First-principles data

Within HSE06 on r²SCAN geometries, an extra Co atom in amorphous SiOₓ with x = 1.75 (net charge +1, mean of the cells) (remark: not checked against measurements; the glass is a bond-switching model) is found to have an activation barrier for moving 10 Å from the ground-state site of 0.77 eV.